Formula	System	Theory	Remark	²⁷Al Fermi contact coupling A_iso [MHz]	b(²⁷Al) = (A_∥ − A_iso)/2 [MHz]
α-Al2O3	complex formed by a Cl dopant on an O site and a Zr dopant on an Al site, charge +1, spin 1/2, about C1 symmetry, nucleus: Al with 6 O at 1.84 to 2.00 Å, 3.46 Å from the atom with the most spin	r2SCAN on HSE06 geometries	the isotropic part lacks core polarization	22.6	1.40